{"formula": "HfO₂ in the antipolar Pbca structure with a cation-site Ce doping level of 25%", "case": "fully relaxed Hf₂₄Ce₈O₆₄ supercell, one special quasi-random structure", "xc": "r2SCAN+rVV10", "volume per cation [Å^3]": 34.97}